Simulation summary

alpha-O2Te, antimony substituting for tellurium, each chemical potential set to the energy per atom of the pure element | hybrid DFT (HSE06) (remark: not checked against measurements) | formation energy with Fermi level in mid gap -0.76 eV | most stable charge with Fermi level in mid gap -1 e | formation energy with Fermi level at valence band top (charge +1) -0.95 eV | formation energy with Fermi level at valence band top (charge -1) 1.34 eV
cassiterite (O2Sn), carbon in an interstitial position, each chemical potential set to the energy per atom of the pure element | r2SCAN with HSE06 band edges (remark: a lower state may be missing; an unsure finite-size correction; not checked against measurements) | formation energy with Fermi level in mid gap 0.90 eV | most stable charge with Fermi level in mid gap 4 e
rhombohedral FOY [R-3m], tin substituting for yttrium, each chemical potential set to the energy per atom of the pure element | r2SCAN with HSE06 band edges (remark: not checked against measurements) | formation energy with Fermi level in mid gap 6.91 eV | most stable charge with Fermi level in mid gap 1 e
C [Fd-3m], substitutional silicon impurity, each chemical potential set to the energy per atom of the pure element | hybrid DFT (HSE06) (remark: not checked against measurements) | formation energy with Fermi level in mid gap 4.14 eV | most stable charge with Fermi level in mid gap 0.00 e | formation energy with Fermi level at valence band top (charge 0) 4.14 eV
tetragonal BaO3Ti, phosphorus in an interstitial position, each chemical potential set to the energy per atom of the pure element | r2SCAN with HSE06 band edges (remark: the perfect host is probably unstable at 0 K; a lower state may be missing; an unsure finite-size correction; not checked against measurements) | formation energy with Fermi level in mid gap 0.34 eV | most stable charge with Fermi level in mid gap 5 e
zircon-type HfO4Si, phosphorus substituting for silicon, each chemical potential set to the energy per atom of the pure element | hybrid DFT (HSE06) (remark: not checked against measurements) | formation energy with Fermi level in mid gap 1.75 eV | most stable charge with Fermi level in mid gap 1 e | formation energy with Fermi level at valence band top (charge +1) -1.86 eV | formation energy with Fermi level at valence band top (charge -1) 9.61 eV
2H-MoS2 [P63/mmc], ruthenium in an interstitial position, each chemical potential set to the energy per atom of the pure element | rev-vdW-DF2 with HSE06 band edges (remark: a lower state may be missing; not checked against measurements) | formation energy with Fermi level in mid gap 2.84 eV | most stable charge with Fermi level in mid gap 0.00 e
CaF2 [Fm-3m], interstitial H, with the pure elements as reservoirs | r2SCAN with HSE06 band edges (remark: not checked against measurements) | formation energy with Fermi level in mid gap 1.14 eV | most stable charge with Fermi level in mid gap 1 e